First-principles data

hybrid DFT (HSE06) gives SrSi4As2 (Cmmm, #65) a calculated band gap of 0.00 eV.
HSEsol gives Cd2GeS4 (I-4) a calculated band gap of 2.78 eV.
PBE0 predicts that thallium hexafluoroantimonate (R-3, #148) has a calculated band gap of 6.98 eV.
DFT (PBE) predicts that MnNiGe (P4/nmm, #129) has a calculated band gap of 0.00 eV.